Calculated properties

HSE06 run on cubic Pb2AlTaO6 in Fm-3m, #225, at p = 3 GPa (remark: without LO-TO splitting) finished: highest optical phonon frequency at Γ = 866 1/cm
PBEsol run on Ca4B2O6BrCl in P3m1 (remark: without LO-TO splitting) finished: highest optical phonon frequency at Γ = 1269 1/cm